Computed values

a crystalline Ru3Ni gate electrode on ZrO2, with 2 O/nm² at the interface was studied in DFT (r2SCAN) (remark: a learned potential made the glass), where its work of separation with slabs frozen at the interface geometry equals 1.724 J/m2.
Pt2TiZn (I4/mmm) was studied in DFT (r2SCAN), where its zz component of the Zn electric-field-gradient tensor in its principal axis system equals 0.08 ×10²¹ V/m², its absolute value of eQV_zz/h at the zinc nucleus equals 0.242 MHz and its highest ν_NQR(Zn) equals 0.073 MHz.
Within HSE06+SOC, holes in ordered Ga0.5Al0.5Sb0.5As0.5 (R3m) is found to have a peak τ-scaled power factor σS²/τ at 300 K under the constraint abs(S) ≥ 100 μV K⁻¹ of 2.6 ×10¹⁰ W/(m K² s), a peak τ-scaled power factor σS²/τ at 600 K under the constraint abs(S) ≥ 100 μV K⁻¹ of 12 ×10¹⁰ W/(m K² s) and a peak τ-scaled power factor σS²/τ at 900 K under the constraint abs(S) ≥ 100 μV K⁻¹ of 26 ×10¹⁰ W/(m K² s).
Within r²SCAN with HSE06 band edges, calcium-site iron (Fe_Ca) in K2NiF4-type C2S (in the growth that favours it most) is found to have a defect formation energy ΔHD,q (q = +2, EF = EV) of -1.33 eV.